First-principles data

1. CoRhSrSi2 in No. 119, point defect Ge_Si, 1 in 10: r2SCAN+rVV10 substitution energy 0.27 eV